DFT results

the reaction Co(EtCp)2* → Co(cyclo[C(CHCH3)CHCHCHCH])(EtCp)* + H* on Si-terminated CoSi2(111) precovered with 8.1 H per nm² (slab area 1.49 × 10⁻¹⁴ cm² per cell) was studied in harmonic transition-state theory on r²SCAN+rVV10//rev-vdW-DF2 (remark: the same calculation in rev-vdW-DF2 missed its lab check on clean surfaces' barriers; the layer has a lower arrangement that the search missed; any barrier to entering the layer is left out; may be too fast, as any rise to the separated fragments isn't counted), where its log10 of the reactive sticking coefficient at 300 °C, neglecting site blocking by the layer equals -5.3.